Computed values

Q: What does LAK give for wolframite-type MgWO4 (001) in P2/c, monoclinic (9.9 Å thick film) (remark: doubtful: it includes the strain energy of another functional's geometry)?
A: The surface energy is 1.31 J/m².

Q: What does PBEsol give for tetragonal Ti3RhZn2 in P4mm, tetragonal?
A: The bulk modulus is 143 GPa.

Task: estimate the PBEsol result for monoclinic Ti2HgBr4 (010) in C2/m, monoclinic (5.2 Å thick film).
Answer: surface energy 0.30 J/m²

Q: What does HSE06 give for orthorhombic Ni2Zr2Ge3 (110) in Cmcm, orthorhombic (7.6 Å thick film) (remark: doubtful: it includes the strain energy of another functional's geometry)?
A: The surface energy is 1.94 J/m².